Crystal & Symmetry & Case & Method & Remark & Result \\
\hline
B2 RuV & - & Ge substitutional on vanadium (Ge_V), 12.5% Ge doping & r²SCAN & - & lattice parameter a 2.986 Å; ⟨d_NN⟩ (dopant site, 8-fold coordination) 2.564 Å; ΔV/V (per-atom volumes) -0.055 % \\
CaMoO5Pb & Imm2 & - & r²SCAN+rVV10 & - & onset energy of strong light absorption (abs. coeff. 10/μm) 2.980 eV; 589 nm reflectivity 15.52 %; 589 nm refractive index 2.300; absorption index k at 589 nm 0.000; 193 nm refractive index 2.024; absorption index k at 193 nm 0.924 \\
Nb8Ta3 & C2/m & - & SCAN+rVV10 & - & DOS within ~0.4 eV of E_F 1.367 states/eV per atom \\
PdNi3 & R-3m & (11-20) surface, 3.9 Å film & LDA+SOC & - & DOS within ~0.2 eV of E_F 1.963 states/eV per atom; largest local spin magnetic moment μ_spin 0.809 μB; largest single-atom μ_orb (magnitude) 0.067 μB \\
FeNi5Pt & Imm2 & - & r²SCAN & doubtful: it includes the strain energy of another functional's geometry & formation energy per atom -0.07 eV atom⁻¹ \\
AlHf2 & I4/mcm & - & rVV10 & - & DOS within ~0.4 eV of E_F 1.101 states/eV per atom \\
LaTlSSe & R3m & (11-20) surface, 4.3 Å film & HSE & - & E_vac − E_CBM 2.19 eV \\
Ba2CdO6Po & Fm-3m & F substitutional on O (F_O), on 1 of 24 sublattice sites & PBEsol+D3(BJ) & - & computed widest gap in the density of states around E_F 1.292 eV; computed highest occupied to lowest unoccupied eigenvalue gap 0.000 eV \\
C2N4SrZn & P21/m & neutral Zn vacancy (V_Zn), 32-atom supercell, referenced to the pure elements & MACE-MPA-0 (machine-learned potential) & - & ΔE_f 3.28 eV \\
AlB6Fe6Ga2 & C2/m & - & MACE-MPA-0 (machine-learned potential) & - & formation energy per atom -0.31 eV atom⁻¹ \\
AgCoCu4 & P4mm & - & r²SCAN & - & DOS within ~0.2 eV of E_F 0.420 states/eV per atom; DOS spin polarization near E_F -33.36 %; largest local spin magnetic moment μ_spin 1.936 μB \\
Pb3SSn2Te4 & R3m & - & vdW-DF2 & doubtful & directionally averaged hole effective mass (harmonic mean) 0.130 mₑ \\
CoHfNbSi2 & C2/m & - & r²SCAN+rVV10 & - & formation energy per atom -0.77 eV atom⁻¹ \\
C6Si5W & P2 & B substitutional on C (B_C) (next to 3 Si and 1 W), on 1 of 12 sublattice sites & HSE & - & energy of substitution 0.06 eV \\
Ba2AuCu & R3m & (11-20) surface, 11.4 Å film & r²SCAN+D4 & - & computed VBM–CBM gap 0.00 eV \\
K2PtTe2 & C2/m & neutral K vacancy (V_K), 35-atom supercell, referenced to the pure elements & HSE & doubtful: it includes the strain energy of another functional's geometry & ΔE_f 2.55 eV \\